## solid Zn(C17H32N3)2 (C17H32N3 has SMILES CCN(CC)C(=NC1CCCCC1)[N-]C1CCCCC1), molecular solid crystallizing in P21/c, primitive cell containing 4 formula units
r2SCAN-D4//rev-vdW-DF2 results
remark: the same calculation in rev-vdW-DF2 missed its lab check on differences between like compounds
ΔE$_{sub}$ (static, no vibrations): 173.4 kJ/mol
subl. enthalpy (298 K, ΔE$_{static}$ − 2RT approximation): 168.5 kJ/mol
dispersion component (D4) of the static energy of sublimation: 124.6 kJ/mol

## solid Ta(C5H15N2Si)2(NHtBu)(NtBu) (C5H15N2Si has SMILES CN(C)[N-][Si](C)(C)C), molecular crystal, space group P21/c, 4 formula units per primitive cell, hypothetical packing copied from the Nb analogue, an ordered model of a disordered crystal
r2SCAN-D4//rev-vdW-DF2 results
remark: the same calculation in rev-vdW-DF2 missed its lab check on differences between like compounds
ΔE$_{sub}$ (static, no vibrations): 115.0 kJ/mol
subl. enthalpy (298 K, ΔE$_{static}$ − 2RT approximation): 110.1 kJ/mol
dispersion component (D4) of the static energy of sublimation: 85.8 kJ/mol

## solid Zr(C11H23N2)(C5Me5)Cl2 (C11H23N2 has SMILES CCN=C([N-]C(C)(C)C)C(C)(C)C), P21/c molecular crystal, primitive cell of 8 formula units, disorder represented by an ordered model
r2SCAN-D4//rev-vdW-DF2 results
remark: the same calculation in rev-vdW-DF2 missed its lab check on differences between like compounds
ΔE$_{sub}$ (static, no vibrations): 126.5 kJ/mol
subl. enthalpy (298 K, ΔE$_{static}$ − 2RT approximation): 121.6 kJ/mol
dispersion component (D4) of the static energy of sublimation: 84.2 kJ/mol

## sublimation 2 Ho(O2CtBu)3(s) → Ho2C30H54O12(g), chain structure, space group P63/m, an ordered model of a disordered crystal
r2SCAN+rVV10//rev-vdW-DF2 results
remark: the same calculation in rev-vdW-DF2 missed its lab check on differences between like compounds; the volume may be wrong, to judge by measurements
ΔE$_{sub}$ (static, no vibrations): 320.9 kJ/mol
subl. enthalpy (298 K): 316.3 kJ/mol